Computed values

When CaPd6As4 in #187 is calculated with DFT (r2SCAN), the imaginary dielectric function ε2 (interband only) at 3 eV is 11 and the imaginary dielectric function ε2 (interband only) at 5 eV is 7.1.
When Sc8Cu2Ga in C2/m is calculated with DFT (r2SCAN), the stiffness coefficient c44 is 50.3 GPa, the stiffness coefficient c55 is 36.8 GPa, the stiffness coefficient c66 is 31.0 GPa, the stiffness coefficient c15 is 4.0 GPa, the stiffness coefficient c25 is 0.1 GPa and the stiffness coefficient c35 is -12.8 GPa.
When Hf3TaGa2 in #42 is calculated with DFT (r2SCAN), the Ga–Ga nearest-neighbor distance is 2.60 Å, the Hf–Ga nearest-neighbor distance is 2.79 Å and the Ta–Ga nearest-neighbor distance is 2.80 Å.
When Y2Au4ZnSi3 in P-4m2 is calculated with DFT (r2SCAN), the real part of the relative permittivity at 633 nm is 4.3 and the ε″(633 nm) is 13.
We ran r2SCAN+U+rVV10 on RbTi2Cl8 in P-1 and found that its average Rb Bader charge is 0.89 e, its average Ti Bader charge is 1.98 e and its average Cl Bader charge is -0.61 e.
We ran DFT (r2SCAN) on ZrAuGa in #187 and found that its stiffness coefficient c11 is 249 GPa, its stiffness coefficient c12 is 126 GPa, its stiffness coefficient c13 is 83.9 GPa, its stiffness coefficient c33 is 187 GPa and its stiffness coefficient c44 is 81.7 GPa.
We ran r2SCAN+U on CaCd2NpO6 in #146 and found that its average Bader volume of Ca is 11.6 Å^3, its average Bader volume of Cd is 15.4 Å^3, its average Bader volume of Np is 14.0 Å^3 and its average Bader volume of O is 14.2 Å^3.
When K4NaPa3S8 in #166 is calculated with hybrid DFT (HSE06), the calculated E_gap is 0.0 eV.
When Ca2LaPd in #62 is calculated with DFT (r2SCAN), the product of resistivity and electron mean free path along the least favourable axis is 43.4 ×10⁻¹⁶ Ω m² and the charge-current spin polarization Pj is -6 %.
When ZrPtCu in #107 is calculated with DFT (r2SCAN), the bare conduction-electron plasma energy Ep is 4.35 eV, the minimum unscreened plasma energy over polarizations is 4.11 eV, the lowest plasmon energy ħω_pl is 12.60 eV, the interband transition threshold is 0.72 eV, the solar-weighted absorptance of an optically thick sample is 53 % and the daylight transmittance of a 10 nm film is 27 %.
When Nb2O3 in R-3 is calculated with hybrid DFT (HSE06), the calculated E_gap is 0.5 eV.
When Nb6CrGa2 in P-62m is calculated with DFT (r2SCAN), the CIELAB lightness L* is 79, the a* value is 1, the color parameter b* is 0.00 and the chroma C* is 1.
We ran DFT (r2SCAN) on SrSnWO6 in #163 and found that its Sn 5s electron count per atom (filled states) is 0.6, its tin 5s band centre (filled states only, valence band top at zero) is -5.70 eV, its Sn 5p electron count per atom (filled states) is 0.8, its tin 5p band centre (filled states only, valence band top at zero) is -3.54 eV, its W 5d electron count per atom (filled states) is 3.0 and its tungsten 5d band centre (filled states only, valence band top at zero) is -3.81 eV.
When Pb2ThF8 in #12 is calculated with r2SCAN+rVV10, the average Bader volume of Pb is 19.4 Å^3, the average Bader volume of Th is 16.8 Å^3 and the average Bader volume of F is 13.1 Å^3.
When LaRhAl2 in Cmcm is calculated with DFT (r2SCAN) (remark: metallic, and in good metals electrons carry most of the heat), the Pugh's ratio B/G is 2.14, the longitudinal acoustic velocity is 4.67 km/s, the transverse speed of sound is 2.51 km/s, the mean sound speed is 2.80 km/s, the Debye temperature is 304 K and the κL,min is 0.71 W/mK.
When YCu3Se3 in #148 is calculated with r2SCAN shifted to the HSE06 gap, the calculated absorption onset energy minus bandgap is 0.28 eV, the direct absorption edge (α = 10 μm⁻¹) is 2.67 eV, the coefficient of direct absorption for 589 nm light is 0.45 per μm and the ideal solar cell efficiency η (thickness L = 0.5 μm, direct absorption) is 17.0 %.